{"compound": "CuAlHf2O6", "space_group": "R3", "system": "at 8 GPa", "method": "r2SCAN", "remark": "without LO-TO splitting", "highest zone-center phonon [cm⁻¹]": 757}
{"compound": "CuGeZr2", "space_group": "No. 123", "system": "using the Ti2CuGe cell parameters", "method": "MACE-MPA-0 (machine-learned potential)", "remark": "without LO-TO splitting", "highest zone-center phonon [cm⁻¹]": 323}
{"compound": "NiPt2W", "space_group": "No. 139", "method": "HISS", "remark": "without LO-TO splitting", "highest zone-center phonon [cm⁻¹]": 232}
{"compound": "BeZn4STe4", "space_group": "I-4", "method": "MACE-MPA-0 (machine-learned potential)", "remark": "without LO-TO splitting", "highest zone-center phonon [cm⁻¹]": 459}
{"compound": "CaCo2GeP", "space_group": "No. 107", "method": "MACE-MPA-0 (machine-learned potential)", "remark": "without LO-TO splitting", "highest zone-center phonon [cm⁻¹]": 329}
{"compound": "MAX-phase CGaNb2", "system": "biaxial ε∥ = +0.75%, (0001) plane", "method": "MACE-MPA-0 (machine-learned potential)", "remark": "without LO-TO splitting", "highest zone-center phonon [cm⁻¹]": 499}
{"compound": "ordered PtIn0.25Ga0.75Ge", "space_group": "No. 215", "method": "PBEsol", "remark": "without LO-TO splitting", "highest zone-center phonon [cm⁻¹]": 207}
{"compound": "ZrRuTe", "space_group": "F-43m", "system": "+2.4% uniaxial strain along [111], other dimensions held", "method": "PET-OMat-S (machine-learned potential)", "remark": "without LO-TO splitting", "highest zone-center phonon [cm⁻¹]": 198}
{"compound": "Rh4Zn3Al", "space_group": "I4/mmm", "method": "SevenNet-l3i5 (machine-learned potential)", "remark": "without LO-TO splitting", "highest zone-center phonon [cm⁻¹]": 278}
{"compound": "BeLiVO4", "space_group": "I-4", "system": "+2.25% biaxial strain in the (100) plane, other dimensions held", "method": "r2SCAN", "remark": "without LO-TO splitting", "highest zone-center phonon [cm⁻¹]": 883}
{"compound": "Hf2Si", "space_group": "I4/mcm", "system": "+2% uniaxial strain along [110]", "method": "rev-vdW-DF2", "remark": "without LO-TO splitting", "highest zone-center phonon [cm⁻¹]": 340}
{"compound": "ordered Zr0.25Ti0.25Hf0.5O2", "space_group": "No. 71", "method": "PET-OMAD-S (machine-learned potential)", "remark": "without LO-TO splitting", "highest zone-center phonon [cm⁻¹]": 777}
{"compound": "Ag4O3", "space_group": "No. 141", "system": "using the Cu4O3 cell parameters", "method": "r2SCAN", "remark": "without LO-TO splitting", "highest zone-center phonon [cm⁻¹]": 900}
{"compound": "C2VW", "space_group": "No. 25", "method": "r2SCAN", "remark": "without LO-TO splitting", "highest zone-center phonon [cm⁻¹]": 649}
{"compound": "SrLaAg2Ga2", "space_group": "P-3m1", "system": "+1.2% uniaxial strain along [11-20]", "method": "HSE06", "remark": "without LO-TO splitting", "highest zone-center phonon [cm⁻¹]": 154}
{"compound": "D022 NbPd3", "space_group": "No. 139", "system": "biaxial ε∥ = -0.5%, (110) plane", "method": "HSE06", "remark": "without LO-TO splitting", "highest zone-center phonon [cm⁻¹]": 220}
{"compound": "Au2Cl6Ra", "space_group": "No. 71", "method": "r2SCAN", "remark": "without LO-TO splitting", "highest zone-center phonon [cm⁻¹]": 333}
{"compound": "ordered BeHg2Te0.5Se2.5", "space_group": "No. 8", "system": "biaxial ε∥ = -4.5%, (001) plane", "method": "HSE06", "remark": "without LO-TO splitting", "highest zone-center phonon [cm⁻¹]": 545}
{"compound": "Ge6PbSi", "space_group": "No. 82", "system": "biaxial ε∥ = +1%, (001) plane", "method": "GFN1-xTB (tight binding)", "remark": "without LO-TO splitting", "highest zone-center phonon [cm⁻¹]": 273}
{"compound": "In8SnPb", "space_group": "C2/m", "system": "-1.6% biaxial strain in the (010) plane", "method": "r2SCAN", "remark": "without LO-TO splitting", "highest zone-center phonon [cm⁻¹]": 114}
{"compound": "Br4HgLi2", "space_group": "No. 121", "system": "at 0.5 gigapascals", "method": "r2SCAN", "remark": "without LO-TO splitting", "highest zone-center phonon [cm⁻¹]": 330}
{"compound": "ordered Ga0.75Al0.25P0.25As0.75", "space_group": "No. 160", "method": "GFN1-xTB (tight binding)", "remark": "without LO-TO splitting", "highest zone-center phonon [cm⁻¹]": 341}
{"compound": "CdN2Si", "space_group": "No. 122", "method": "r2SCAN", "remark": "without LO-TO splitting", "highest zone-center phonon [cm⁻¹]": 923}
{"compound": "V2CGe", "space_group": "C2/m", "method": "PBEsol", "remark": "without LO-TO splitting", "highest zone-center phonon [cm⁻¹]": 739}